Calculations on the (112̄0) face of SrLiP (space group P6̄m2, hexagonal) (film 8.5 angstroms in thickness) with TASK yield an electron affinity of 0.70 eV. Calculations on the (101̄0) face of ZnCdMgS₃ (space group P6₃mc, hexagonal) (film 6.9 angstroms in thickness) with HSE06 hybrid DFT yield an electron affinity of 3.78 eV. With r2SCAN meta-GGA, we obtain for the (010) face of Al₅P₂As₂Sb (space group Cm, monoclinic) (film 8.0 angstroms in thickness) an electron affinity of 4.16 eV. With GGA-PBEsol, we obtain for the (112̄0) face of ordered MgSe₀.₅Te₀.₅ (space group R3̄m, rhombohedral) (film 12.1 angstroms in thickness) an electron affinity of 3.96 eV.